How well do first-principles methods describe NaCl-type ThP?

### Band gap
| source | value | notes |
|---|---|---|
| DFT-PBEsol | 0.00 eV | calculated |
| DFT-PBE | 0.00 eV | calculated |
| DFT-r2SCAN | 0.00 eV | calculated |
| r²SCAN+rVV10 | 0.00 eV | calculated |
| measured | 0 eV | rocksalt, metallic, no gap |